LDA run on orthorhombic Ag₂O₄S [Fddd] finished: density = 5.78 g/cm³ [experiment: density = 5.45 g/cm³ (orthorhombic, 302.4 K)]
r2SCAN run on tetragonal CsPb [P4₂/nmc] finished: density = 5.50 g/cm³, energy above competing phases = 14 meV/atom, cohesive energy = 2.14 eV/atom
r2SCAN run on monoclinic K₂P₄Pt [C2/m] finished: density = 3.99 g/cm³, cohesive energy = 3.51 eV/atom, states at Fermi level = 0.05 per eV per atom
r2SCAN run on tetragonal Au₃Ga₄Gd₂Ir [P4̄m2] finished: density = 11.95 g/cm³, cohesive energy = 4.35 eV/atom, states at Fermi level = 0.45 per eV per atom